{"formula": "TaNi6In", "sg": "#187", "xc": "SCAN+rVV10", "enthalpy of formation [eV/atom]": -0.2}